formula; symmetry; method; remark; result
Ga4AsP3; Cm; r²SCAN; -; "shear modulus (Hill average) 54.54 GPa; Young's modulus (Hill average) 134.4 GPa; highest zone-centre vibration of the computed cell 364.7 cm⁻¹; energy of mixing from GaAs and GaP in the P63mc structure 6.815 meV/atom; Poisson's ratio (Hill average) 0.232; Vickers hardness (empirical estimate) 8.235 GPa"
BePbSSe; R3m; PBEsol; -; "shear modulus (Hill average) 13.18 GPa; Young's modulus (Hill average) 33.51 GPa; elastic constant C11 111.1 GPa; elastic constant C12 38.77 GPa; elastic constant C13 5.63 GPa"
Ga2Al2As3Sb; Cmm2; PET-OMAD-S (machine-learned potential); -; "shear modulus (Hill average) 34.52 GPa; Young's modulus (Hill average) 87.09 GPa; Poisson's ratio (Hill average) 0.262; Vickers hardness (empirical estimate) 5.212 GPa; longitudinal speed of sound in a polycrystal 4.812 km/s; transverse speed of sound in a polycrystal 2.734 km/s"
VRuNi; P-6m2; PET-OMat-S (machine-learned potential); -; "shear modulus (Hill average) 78.74 GPa; Young's modulus (Hill average) 211.8 GPa; elastic constant C11 366.9 GPa; elastic constant C12 145.8 GPa; elastic constant C13 166.0 GPa; elastic constant C33 362.0 GPa"
Hf4CN2; I4/mmm; PET-OMat-S (machine-learned potential); -; "shear modulus (Hill average) 121.6 GPa; Young's modulus (Hill average) 305.6 GPa; elastic constant C11 411.1 GPa; elastic constant C12 117.5 GPa; elastic constant C13 114.0 GPa; elastic constant C33 370.3 GPa"
YSc2InN4; P4/mmm; SOGGA; -; "shear modulus (Hill average) 131.6 GPa; Young's modulus (Hill average) 321.1 GPa; elastic constant C11 362.1 GPa; elastic constant C12 105.1 GPa; elastic constant C13 107.1 GPa"
Li3AsSe4; P-43m; SevenNet-0 (machine-learned potential); -; "shear modulus (Hill average) 8.83 GPa; Young's modulus (Hill average) 23.46 GPa; elastic constant C11 31.50 GPa; elastic constant C12 18.33 GPa; elastic constant C44 10.75 GPa; Poisson's ratio (Hill average) 0.328"
CaNi3In2; P6/mmm; PET-OMat-S (machine-learned potential); -; "shear modulus (Hill average) 46.41 GPa; Young's modulus (Hill average) 118.5 GPa; elastic constant C11 130.8 GPa; elastic constant C12 46.95 GPa; elastic constant C13 66.19 GPa; elastic constant C33 203.5 GPa"
SrPtSb2; Cmmm; PET-OMAD-S (machine-learned potential); -; "shear modulus (Hill average) 23.13 GPa; Young's modulus (Hill average) 61.22 GPa; Poisson's ratio (Hill average) 0.323; longitudinal speed of sound in a polycrystal 3.297 km/s; transverse speed of sound in a polycrystal 1.685 km/s; elastic Debye temperature 187.8 K"
LaSc2In3Te6; Cm; PET-OMat-S (machine-learned potential); -; "shear modulus (Hill average) 12.20 GPa; Young's modulus (Hill average) 31.93 GPa; highest zone-centre vibration of the computed cell 202.4 cm⁻¹; energy of mixing from ScInTe2 and LaInTe2 in the R3m structure 11.20 meV/atom; Poisson's ratio (Hill average) 0.308; longitudinal speed of sound in a polycrystal 2.831 km/s"
Zn3Ru; P6_3/mmc; MACE-MPA-0 (machine-learned potential); -; "shear modulus (Hill average) 48.14 GPa; Young's modulus (Hill average) 129.2 GPa; elastic constant C11 208.7 GPa; elastic constant C12 111.6 GPa; elastic constant C13 90.62 GPa; elastic constant C33 221.2 GPa"
In2B2As3Sb; Cm; PET-OMAD-S (machine-learned potential); -; "shear modulus (Hill average) 33.29 GPa; Young's modulus (Hill average) 86.98 GPa; Poisson's ratio (Hill average) 0.306; Vickers hardness (empirical estimate) 5.027 GPa; longitudinal speed of sound in a polycrystal 4.487 km/s; transverse speed of sound in a polycrystal 2.371 km/s"
MgCoGa; I4mm; HISS; doubtful; "shear modulus (Hill average) 44.57 GPa; Young's modulus (Hill average) 100.4 GPa; elastic constant C11 83.72 GPa; elastic constant C12 38.97 GPa; elastic constant C13 24.17 GPa; elastic constant C33 67.19 GPa"
Y2ZrN3; P-3m1; PET-OMAD-S (machine-learned potential); -; "shear modulus (Hill average) 137.4 GPa; Young's modulus (Hill average) 335.5 GPa; elastic constant C11 374.8 GPa; elastic constant C12 105.1 GPa; elastic constant C13 119.5 GPa; elastic constant C33 367.9 GPa"
gallium orthoniobate; F-43m; MACE-MPA-0 (machine-learned potential); -; "shear modulus (Hill average) 16.20 GPa; Young's modulus (Hill average) 45.44 GPa; elastic constant C11 90.50 GPa; elastic constant C12 71.01 GPa; elastic constant C44 22.79 GPa; Poisson's ratio (Hill average) 0.402"
Nb4Au3; P6/mmm; HSE06; -; "shear modulus (Hill average) 65.50 GPa; Young's modulus (Hill average) 176.3 GPa; elastic constant C11 275.1 GPa; elastic constant C12 188.4 GPa; elastic constant C13 116.8 GPa; elastic constant C33 321.2 GPa"
LiCdSb; P63mc; PBEsol; -; "shear modulus (Hill average) 16.40 GPa; Young's modulus (Hill average) 43.52 GPa; elastic constant C11 71.16 GPa; elastic constant C12 45.61 GPa; elastic constant C13 19.39 GPa; elastic constant C33 70.53 GPa"
KInC2O6; R-3; PBEsol; -; "shear modulus (Hill average) 24.05 GPa; Young's modulus (Hill average) 62.50 GPa; elastic constant C11 119.8 GPa; elastic constant C12 39.80 GPa; elastic constant C13 35.21 GPa"
Nb4Ir; I4/m; PET-OMat-S (machine-learned potential); -; "shear modulus (Hill average) 63.85 GPa; Young's modulus (Hill average) 173.3 GPa; elastic constant C11 294.6 GPa; elastic constant C12 151.7 GPa; elastic constant C13 161.7 GPa; elastic constant C33 278.4 GPa"
ScFe2In; Fm-3m; LDA; doubtful; "shear modulus (Hill average) 64.02 GPa; Young's modulus (Hill average) 169.1 GPa; elastic constant C11 214.3 GPa; elastic constant C12 128.7 GPa; elastic constant C44 83.89 GPa; Poisson's ratio (Hill average) 0.321"
Cs4BeAs2; R-3m; PET-OMat-S (machine-learned potential); -; "shear modulus (Hill average) 5.82 GPa; Young's modulus (Hill average) 14.93 GPa; elastic constant C11 19.58 GPa; elastic constant C12 8.56 GPa; elastic constant C13 4.82 GPa; elastic constant C33 28.13 GPa"
CaZn2SeO6; R3; PBEsol; -; "shear modulus (Hill average) 57.07 GPa; Young's modulus (Hill average) 151.5 GPa; elastic constant C11 257.7 GPa; elastic constant C12 132.8 GPa; elastic constant C13 89.12 GPa"
Pb2CdSnSe4; R3m; PBEsol; -; "shear modulus (Hill average) 23.88 GPa; Young's modulus (Hill average) 63.03 GPa; elastic constant C11 88.49 GPa; elastic constant C12 42.35 GPa; elastic constant C13 45.73 GPa; elastic constant C33 79.61 GPa"
LuAgF4; P4/mmm; PET-MAD-S 1.6 (machine-learned potential); -; "shear modulus (Hill average) 42.23 GPa; Young's modulus (Hill average) 110.3 GPa; elastic constant C11 173.3 GPa; elastic constant C12 76.80 GPa; elastic constant C13 53.74 GPa; elastic constant C33 143.7 GPa"
MgCdSTe; R3m; PBEsol; -; "shear modulus (Hill average) 14.95 GPa; Young's modulus (Hill average) 40.41 GPa; elastic constant C11 72.11 GPa; elastic constant C12 35.20 GPa; elastic constant C13 30.05 GPa"
In4AsP3; Cm; GFN1-xTB (tight binding); -; "shear modulus (Hill average) 22.28 GPa; Young's modulus (Hill average) 59.85 GPa; Poisson's ratio (Hill average) 0.343; Vickers hardness (empirical estimate) 3.364 GPa; longitudinal speed of sound in a polycrystal 4.395 km/s; transverse speed of sound in a polycrystal 2.147 km/s"
NiCd2Zn3O6; R3; PET-OMat-S (machine-learned potential); -; "shear modulus (Hill average) 23.64 GPa; Young's modulus (Hill average) 66.12 GPa; elastic constant C11 147.7 GPa; elastic constant C12 83.93 GPa; elastic constant C13 84.32 GPa; elastic constant C33 178.8 GPa"
HgCd4S2Te3; R3m; Stillinger-Weber (force field); -; "shear modulus (Hill average) 23.01 GPa; Young's modulus (Hill average) 59.44 GPa; elastic constant C11 77.99 GPa; elastic constant C12 31.38 GPa; elastic constant C13 30.55 GPa; elastic constant C33 88.06 GPa"
La2InTe; Cmcm; PET-MAD-S 1.6 (machine-learned potential); -; "shear modulus (Hill average) 26.06 GPa; Young's modulus (Hill average) 68.48 GPa; Poisson's ratio (Hill average) 0.314; longitudinal speed of sound in a polycrystal 3.828 km/s; transverse speed of sound in a polycrystal 1.994 km/s; elastic Debye temperature 207.2 K"
CoZnI3Br; P1; rVV10; -; "shear modulus (Hill average) 4.37 GPa; Young's modulus (Hill average) 11.58 GPa; largest spin moment on one atom 2.317 μB; Poisson's ratio (Hill average) 0.325"
Ga3AlP3Sb; Amm2; GFN1-xTB (tight binding); -; "shear modulus (Hill average) 33.13 GPa; Young's modulus (Hill average) 85.42 GPa; Poisson's ratio (Hill average) 0.289; Vickers hardness (empirical estimate) 5.003 GPa; longitudinal speed of sound in a polycrystal 5.280 km/s; transverse speed of sound in a polycrystal 2.876 km/s"
ZrTiVN3; P312; PET-OMat-S (machine-learned potential); -; "shear modulus (Hill average) 134.7 GPa; Young's modulus (Hill average) 341.4 GPa; elastic constant C11 391.9 GPa; elastic constant C12 112.9 GPa; elastic constant C13 180.3 GPa; elastic constant C33 512.6 GPa"